First-principles data

HSE06 on r2SCAN+rVV10 geometries run on interstitial O at the 180° domain wall on (010) in polar orthorhombic (Pca21) Hf0.5Zr0.5O2, sign change of the tetragonal order parameter at a locally Pbca wall, polar sheets in register, layer-by-layer cation order along c, charge -2 defect at (x, y, z) = (0.5, 0, 1) of the nonpolar parent cell, one every 53 Å² of wall, O crosses the metal plane during wall migration (remark: not checked against measurements; the defect partly reverses its neighbours; the defect changes its form as the wall passes; a layer can be half reversed, so the wall's places are only nominal; the extra O can hold its layer partly reversed; a lower path may be missing; uncorrected for its images' field, which can attract the wall) finished: highest overall climb for the wall to pass the defect (easier direction) = 1.040 eV, highest overall climb for the wall to pass the defect (harder direction) = 1.052 eV
PBEsol on r2SCAN+rVV10 geometries run on substitutional Al atom occupying the Hf site at the (011) wall between head-to-tail 90° domains in polar orthorhombic Hf0.5Zr0.5O2 (Pca21), a twin that exchanges b and c, by the operation (a,c,b), cations ordered in planes that alternate along a, charge -1, defect at (0, 0, 0) of the non-polar parent's cell, one defect per 75 Å² of wall, wall moving with oxygen staying in its cation tetrahedron (remark: not checked against measurements; the periodic cell distorts the wall's potential step; the wall slides freely from some places; uncorrected for its images' field, which can attract the wall) finished: highest overall climb for the wall to pass the defect (easier direction) = 0.319 eV, highest overall climb for the wall to pass the defect (harder direction) = 0.370 eV
HSE06 on r2SCAN+rVV10 geometries run on Y in place of Hf at the 180° domain wall on (010) in polar orthorhombic (Pca21) Hf0.5Zr0.5O2, with the tetragonal pattern kept and the polar layers in register, cations ordered in planes that alternate along c, charge -1, defect at (0, 0, 0) of the non-polar parent's cell, one defect per 53 Å² of wall, wall moving with oxygen staying in its cation tetrahedron (remark: not checked against measurements; uncorrected for its images' field, which can attract the wall) finished: highest overall climb for the wall to pass the defect (easier direction) = 0.281 eV, highest overall climb for the wall to pass the defect (harder direction) = 0.362 eV
LDA on r2SCAN+rVV10 geometries run on Mg_Al–Hf_Al defect pair at the (11-20) 180° domain wall in wurtzite AlN, armchair polarity inversion boundary, defect pair with q = 0 at (0.333, 0.667, 0) and (-0.333, 0.333, -0.5) in nonpolar parent coordinates, areal pair density 1/(107 Å²), migrating boundary held planar (remark: not checked against measurements) finished: highest overall climb for the wall to pass the defect (easier direction) = 1.999 eV, highest overall climb for the wall to pass the defect (harder direction) = 2.050 eV, barrier for the same area of wall without the defect = 1.946 eV